Calculated properties

- elpasolite Cs2LiLaBr6 (Fm-3m): r²SCAN+rVV10 magnetization M 0.00 Bohr magnetons per atom
- CdHf (P4/nmm): r²SCAN+rVV10 mass per unit volume 11.54 g cm⁻³, ΔE vs. competing phases -10 meV/atom, E_coh 4.13 eV per atom, density of states at the Fermi level 0.49 per eV per atom